monoclinic Ba2SO (space group C2/m, #12), P2/m order with 25% unlike pairs
functional: TM
remark: doubtful: it includes the strain energy of another functional's geometry
relative energy E_rel (reference: Pnnm ordering): -33.69 meV atom⁻¹